Calculated properties

CaSO₄ (calcium sulfate) in P6₄22 by DFT-HSE06 => calculated minimum direct band gap 7.60 eV, calculated E_gap with SO coupling 7.60 eV